DFT results

Compound	System	Functional	Remark	Result
amorphous indium gallium zinc oxide with an atomic ratio of In:Ga:Zn = 1:2:1	O atom (bonded to 2 Ga and 2 Zn at 1.93 to 2.16 Å), defect-free, quenched sample 5	HSE06 on r2SCAN geometries	such values missed their lab check; a learned potential made the glass	¹⁷O QCC (C_Q) -1.10 MHz
excess Ir atom dissolved in methylated organosilicate (SiCOH), one –CH3 per Si	mean over cells' lowest sites	PBEsol on r2SCAN geometries	not checked against measurements; the glass is a bond-switching model; inside a band	double donor level (2+/+) above Ev -0.94 eV